We ran SCAN+rVV10 on Ga2Al2NSb3 (Cm, no. 8) (remark: doubtful: it includes the strain energy of another functional's geometry) and found that its formation energy per atom is -0.14 eV atom⁻¹.
When MgSc3Ni2 (P4/mmm, no. 123) is calculated with HSE06 (remark: doubtful: it includes the strain energy of another functional's geometry), the formation energy per atom is -0.38 eV atom⁻¹.
We ran OFR2 on Cs2SnClBr5 (I4mm, no. 107) and found that its formation energy per atom is -1.55 eV atom⁻¹.
We ran MACE-MPA-0 (machine-learned potential) on TiRh5 (Cmmm, no. 65) and found that its formation energy per atom is -0.41 eV atom⁻¹.
We ran SevenNet-0 (machine-learned potential) on TiTaNiGe5 (P4/mmm, no. 123) and found that its formation energy per atom is -0.12 eV atom⁻¹.
When Ga6O (R-3m, no. 166) is calculated with r2SCAN, the formation energy per atom is -0.37 eV atom⁻¹.
When Cd2MgSbBi (Cmc21, no. 36) is calculated with MACE-MPA-0 (machine-learned potential), the formation energy per atom is -0.03 eV atom⁻¹.
We ran SevenNet-0 (machine-learned potential) on Mg2Hg3Zn2S7 (R3m, no. 160) and found that its formation energy per atom is -0.66 eV atom⁻¹.
When W2Fe3Sb (P63/mmc) is calculated with GAM (remark: doubtful: it includes the strain energy of another functional's geometry), the formation energy per atom is 0.17 eV atom⁻¹.
We ran r2SCAN on WCo7 (Fm-3m, no. 225) and found that its formation energy per atom is 0.15 eV atom⁻¹.
When Co5Pd3 (R3m, no. 160) is calculated with OFR2 (remark: doubtful: it includes the strain energy of another functional's geometry), the formation energy per atom is 0.10 eV atom⁻¹.
We ran TPSS on ordered HgS0.8Te0.2 (I-4, no. 82) (remark: doubtful: it includes the strain energy of another functional's geometry) and found that its formation energy per atom is -0.09 eV atom⁻¹.
When CoCu3Al6 (P3m1, no. 156) is calculated with HSE06 (remark: doubtful: it includes the strain energy of another functional's geometry), the formation energy per atom is -0.27 eV atom⁻¹.
We ran WC on FeIr2Al4 (I4/mmm) (remark: doubtful: it includes the strain energy of another functional's geometry) and found that its formation energy per atom is -0.62 eV atom⁻¹.
We ran HSE06 on CO2 (Cmce, no. 64) (remark: doubtful: it includes the strain energy of another functional's geometry) and found that its formation energy per atom is -1.33 eV atom⁻¹.
When Pd3Ag2Sn (Cmmm, no. 65) is calculated with HSE06 (remark: doubtful: it includes the strain energy of another functional's geometry), the formation energy per atom is -0.42 eV atom⁻¹.
We ran MACE-MPA-0 (machine-learned potential) on Co3Ni5 (P4/mmm, no. 123) and found that its formation energy per atom is 0.00 eV atom⁻¹.
We ran LDA on MgBi4O8 (P-1, no. 2) (remark: doubtful: it includes the strain energy of another functional's geometry) and found that its formation energy per atom is -1.53 eV atom⁻¹.
When ordered SnSe0.75S0.25 (C2, no. 5) is calculated with PET-OMat-S (machine-learned potential), the formation energy per atom is -0.30 eV atom⁻¹.
We ran HSE06 on Cu5Hg (Cmmm, no. 65) and found that its formation energy per atom is 0.03 eV atom⁻¹.
We ran HSE06+D3(BJ) on WTi2S2Se4 (P3m1) (remark: doubtful: it includes the strain energy of another functional's geometry) and found that its formation energy per atom is -1.01 eV atom⁻¹.
When C56H62Ge2 (P-1, no. 2) is calculated with LDA (remark: doubtful: it includes the strain energy of another functional's geometry), the formation energy per atom is -0.05 eV atom⁻¹.
When Pb2ZrO4 (I4/mmm, no. 139) is calculated with MS1, the formation energy per atom is -2.02 eV atom⁻¹.
When BaYCuNiO5 (P4mm) is calculated with LDA (remark: doubtful: it includes the strain energy of another functional's geometry), the formation energy per atom is -2.29 eV atom⁻¹.
We ran HSE06 on MnWP2 (P63/mmc, no. 194) (remark: doubtful: it includes the strain energy of another functional's geometry) and found that its formation energy per atom is -0.32 eV atom⁻¹.
When MgLaNi2Ga2 (P-3m1, no. 164) is calculated with LDA, the formation energy per atom is -0.50 eV atom⁻¹.
We ran LDA on Li2NbF6 (P312, no. 149) (remark: doubtful: it includes the strain energy of another functional's geometry) and found that its formation energy per atom is -3.13 eV atom⁻¹.
When Rb2InBiI6 (Fm-3m, no. 225) is calculated with HSE06, the formation energy per atom is -1.02 eV atom⁻¹.
When CrTiNbN3 (I4mm, no. 107) is calculated with PBEsol (remark: not the ground state), the formation energy per atom is -1.23 eV atom⁻¹.
When KIF6 (R-3m, no. 166) is calculated with PET-MAD-S 1.6 (machine-learned potential), the formation energy per atom is -1.99 eV atom⁻¹.
When InBN2 (P-3m1, no. 164) is calculated with LDA, the formation energy per atom is 0.28 eV atom⁻¹.
In the lab, SiSe2 (phase not stated) shows a formation enthalpy of -177.6 kJ/mol (single crystal, 298.15 K, fluorine combustion calorimetry). We ran r2SCAN+D3(BJ) on SiSe2 (Pa-3, no. 205) and found that its formation energy per atom is -0.01 eV atom⁻¹.